Q: What does r2SCAN+rVV10//rev-vdW-DF2 give for the reaction CH3C(CH2)CH2* → tmm* + H* on Ru(0001) (tmm: trimethylenemethane) (remark: the same calculation in rev-vdW-DF2 missed its lab check)?
A: The transition-state energy relative to the adsorbed reactant is 0.38 eV.

Q: What does r2SCAN+rVV10 give for a substrate-free Hf0.5Zr0.5O2 film 6 cation layers thick, cut parallel to the (010) plane of the monoclinic P21/c crystal (Hf and Zr on alternating planes, each surface covered with 1 HCl per 27 Å² cell) (remark: the same calculation in HSE06 missed its lab check; sensitive to the arrangement of H; the k-mesh can miss a band edge)?
A: The ionisation potential from the bulk valence band maximum at the higher-vacuum-level face is 8.37 eV and the IP (bulk VBM, lower-vacuum-level side) is 8.33 eV.

Q: What does r2SCAN+rVV10 give for cubic rocksalt (B1) GaN with zinc and tantalum substituting 8.33% and 4.17% of the cations, respectively (zero external stress, random alloy modelled by one Ga42Zn4Ta2N48 SQS)?
A: The effective number of nearest neighbors of Ga is 5.9, the average bond length lav of Ga is 2.106 Å, the effective number of nearest neighbors of Ta is 5.8, the average bond length lav of Ta is 2.088 Å, the effective number of nearest neighbors of Zn is 5.9 and the average bond length lav of Zn is 2.190 Å.

Q: What does r2SCAN+rVV10 give for the ligand transfer F* + HCl → Cl* + HF, which hands Cl to a top Al atom (originally bonded to 5 F) on AlF3 (amorphous) (1.39 nm² supercell) (remark: not checked against measurements; one site of one small amorphous model)?
A: The adsorption energy before reaction (negative if bound) is -0.84 eV, the reaction energy from the separated reactants to the separated products is 0.33 eV, the reaction energy with products still adsorbed, relative to the separated reactants is 0.05 eV and the reaction energy of the product desorption step is 0.28 eV.